{"compound": "YScCl6", "space_group": "No. 146", "system": "two-dimensional (2D) nanosheet, 1 layer", "method": "PET-OMAD-S+D3(BJ) (machine-learned potential)", "E_form [eV/atom]": -2.3}
{"compound": "TiTaSiGe", "space_group": "No. 31", "system": "(100) surface, 7.0 Å film", "method": "PBE", "vacuum work function [eV]": 4.3}